- Hf4Ti4BiAsSb2 (Amm2): DFT-r2SCAN (remark: doubtful: the cell and its end members may not have kept one structure) energy of mixing from Hf2Ti2BiSb and Hf2Ti2AsSb in the I4mm structure 27.21 meV/atom